First-principles data

crystal, space group, system, functional, remark, result
Mg2ZnN2, R-3m, -, r2SCAN meta-GGA, -, calculated VBM–CBM gap 1.8 eV
AlInAg₂Te₄, P222₁, (0 0 1) surface plane, r2SCAN meta-GGA, -, E_surf 0.3 J/m^2
elpasolite LaNaCs₂F₆, -, -, r2SCAN meta-GGA, -, cell volume per atom 20 Å^3/atom
ZnSe2O5, C2/c, -, r2SCAN+D4, -, cell volume per atom 13 Å^3/atom
Cu4Co3RhO8, R-3m, "gap: HSE06, wavelength: 238, period: 96, width: 29, height: 144", "Meep, on r2SCAN+U with the gap of HSE06", -, WGP ER (λ = 238 nm) 45.2 dB; wire-grid transmission for the passed polarisation at 238 nm 36 %
Ni₂NaKO₄, P1, -, r2SCAN+U, -, shear elastic modulus 20 GPa; tensile modulus 54 GPa
VPtB₅As₂P₄O₂₆, P2, (1 7 1) surface plane, r2SCAN meta-GGA, may be polar, E_surf 0.8 J/m^2
SnBrF, P2₁2₁2₁, -, r2SCAN meta-GGA, -, cell volume per atom 26 Å^3/atom
NiSrH₃, P6₃/mmc, -, r2SCAN meta-GGA, -, energy width ΔE of the transparent range above the lowest plasmon resonance 0.27 eV; spectral bandwidth of optical hyperbolicity 0.00 eV; metric chroma (C*) 14; CIE 1976 lightness (L*) 50; redness (a*) -2; yellowness (b*) -14
Sr2PaP3, C2/m, -, r2SCAN+rVV10, without LO-TO splitting, ω_max(Γ) 313 cm-1
CoAl5Te3O18, Cmm2, temperature: 300, Boltzmann equation in the hybrid HSE06, -, "HSE06-BTE ⟨κl⟩ at 300 K 29.20 W/mK; lowest directional lattice thermal conductivity at 300 K from the Boltzmann transport equation with HSE06 27.92 W/mK; ratio of κL along the most conductive direction to that along the least conductive at 300 K (Boltzmann transport, HSE06) 1.07; avg. phonon linewidth/frequency (300 K, BTE, HSE06) 0.58 %"
SiTeS, I2₁2₁2₁, temperature: 300, r2SCAN+rVV10, -, "largest principal value of the r2SCAN BTE lattice thermal conductivity tensor at 300 K 4.82 W/mK; Tr(κL)/3 of the isotopically pure material at 300 K (BTE, r2SCAN functional) 3.94 W/mK; fractional four-phonon contribution to the inverse lifetime of heat-carrying phonons at 300 K from Boltzmann transport theory at the r2SCAN level 20.5 %; phonon mean free path at 50% cumulative lattice thermal conductivity at 300 K (BTE, r2SCAN) 30.9 nm; phononic thermal conductivity κph parallel to the crystallographic a axis at 300 K from the BTE at the r2SCAN level 3.12 W/mK; lattice contribution to the thermal conductivity along b at 300 K (Boltzmann transport, r2SCAN meta-GGA) 3.58 W/mK"